Simulation summary

Y2Cu4AlGe3 [C222, orthorhombic], Sb_Ge (5-fold site), substituted fraction x = 1/9 / r2SCAN / cell length a: 5.678 Å / unit-cell edge length b: 5.686 Å / cell length c: 10.48 Å / average nearest-neighbor distance at the 5-coordinate dopant site: 2.572 Å / relative change in mean atomic volume: 1.756 %
Hf2Sn2S3Se5 [P3m1, trigonal], As_Se (site 3 of 5), substituted fraction x = 1/15 / r2SCAN+D3(BJ) / cell length a: 3.737 Å / cell length c: 24.14 Å / average nearest-neighbor distance at the 3-coordinate dopant site: 2.642 Å / relative change in mean atomic volume: -1.222 %
Ta5Si3 [Fmmm, orthorhombic], Ag_Ta (11-fold site), substituted fraction x = 1/20 / r2SCAN / cell length a: 9.253 Å / unit-cell edge length b: 9.244 Å / cell length c: 11.87 Å / average nearest-neighbor distance at the 11-coordinate dopant site: 2.890 Å / relative change in mean atomic volume: 0.456 %
LaPt4Al3 [R-3m, rhombohedral] / r2SCAN / cell length a: 4.270 Å / cell length c: 26.91 Å
K3NaFeCl6 [R-3c], Cs substituting for K, 1 in 12 / r2SCAN / cell length a: 12.09 Å / cell length c: 13.81 Å / average nearest-neighbor distance at the 8-coordinate dopant site: 3.381 Å / relative change in mean atomic volume: 2.106 %
Hg2Zn4SeTe5 [P3m1] / r2SCAN / cell length a: 4.369 Å / cell length c: 21.64 Å
BeZn3S4 [P-43m, cubic] / r2SCAN / cell length a: 5.259 Å
Nb4NiP [P4/mcc, tetragonal] / r2SCAN / cell length a: 6.147 Å / cell length c: 4.955 Å / calculated density: 8.182 g/cc / mean nearest-neighbour distance: 2.570 Å / shortest interatomic distance: 2.477 Å
Hf4Ru7Ge6 [Im-3m, cubic] / r2SCAN / cell length a: 8.104 Å
Nb5WC3N3 [P3m1, trigonal] / r2SCAN / cell length a: 2.978 Å / cell length c: 17.21 Å
CuMnZrS4 [Imma, orthorhombic], As_S (next to 1 Cu, 1 Mn and 2 Zr), substituted fraction x = 1/16 / r2SCAN / cell length a: 7.316 Å / unit-cell edge length b: 7.311 Å / cell length c: 10.10 Å / average nearest-neighbor distance at the 4-coordinate dopant site: 2.551 Å / relative change in mean atomic volume: 0.400 %
monoclinic In2Ge2O7, Ta_In, doped with 25% tantalum / r2SCAN / cell length a: 7.103 Å / cell length c: 4.874 Å / average nearest-neighbor distance at the 6-coordinate dopant site: 2.005 Å / relative change in mean atomic volume: 4.111 %